Calculated properties

Crystal, Case, Functional, Remark, Gibbs energy of reaction at 25 °C [kJ/mol]
the aqueous reaction CH3C(O)OOH + Ge(OH)3(SiH3) → CH3COOH + Ge(OH)3(OSiH3), "undissociated molecules at 1 mol/L in pure water, no explicit solvent", ωB97M-V/C-PCM//B3LYP-D4, checked against only a few measurements, -449.2